* TiRhPt (P63/mmc): r²SCAN interband ε2 (3 eV) 28, interband ε2 (5 eV) 9.3
* monoclinic silver ruthenium fluoride Ag2RuF8 (C2/m): r²SCAN nearest neighbours (Ru–F) 1.87 Å, nearest neighbours (Ag–F) 2.20 Å
* tetragonal niobium sulfide NbS (I41md): r²SCAN field gradient Vzz (Nb) 2.38 ×10²¹ V/m², field gradient's asymmetry (Nb) 0.39, quadrupole coupling size (Nb) 18.4 MHz, highest NQR line (Nb) 3.03 MHz, field gradient Vzz (S) 1.51 ×10²¹ V/m², field gradient's asymmetry (S) 0.64
* rhombohedral intermetallic La3YRh8 (R3m): r²SCAN absorption of a small sphere in water (400 to 700 nm) 13 μm²/μm³, absorption of a small sphere in water (700 to 1350 nm) 3.1 μm²/μm³